formula  case  theory  remark  Zn 1s binding energy shift in the initial-state approximation, relative to the Zn mean in the pristine film [eV]  Zn 1s BE shift (initial state only, same atom, defective minus pristine) [eV]
amorphous InGaZnO4 (a-InGaZnO4)  Zn atom (neighbours O at 1.92, 2.00 and 2.01 Å; H at 1.75 Å; nearest metal In at 2.96 Å; 1.75 Å from the defect) at interstitial H (charge -1; as H on metal; nearest metals Zn at 1.7 Å, In at 2.1 Å, Zn at 2.9 Å, Ga at 3.0 Å and In at 3.2 Å)  r2SCAN meta-GGA  not checked against measurements; a learned potential made the glass; usually not the lowest form at this charge; includes a lasting rearrangement of the glass; without the cell's charged background, about 0.2 eV higher per unit of positive charge; with the core hole its sign may differ  0.58  0.33